Computed values

HSE06+D3 run on Zr2PdS6 (P-1), on the lattice of Ti2PdS6 finished: calculated smallest direct gap = 0.862 eV
HSE06 run on Cs3ScF6 (Fm-3m, #225), at the lattice parameters of Cs3TbF6 finished: calculated smallest direct gap = 7.973 eV